rhombohedral Ge3Sn6C (R3m) | r²SCAN | volume 27.5 Å³/atom
YRhAuCd (Pmmm) | optB88-vdW | energy of formation -0.60 eV/atom